DFT results

r²SCAN gives Tl3AsSeS2 [Cm] (remark: doubtful: the cell and its end members may not have kept one structure) an energy of mixing from Tl3AsSe3 and Tl3AsS3 in the R3m structure of 1.901 meV/atom.